formula, space group, system, method, result
monoclinic C5FeO5, C2/c, (100) in-plane biaxial strain of +2.4%, r2SCAN+D3(BJ), computed smallest direct gap 3.944 eV
ScPd2Ni, P4/mmm, spins ferromagnetic, GGA-PBEsol, volume 14 Å³/atom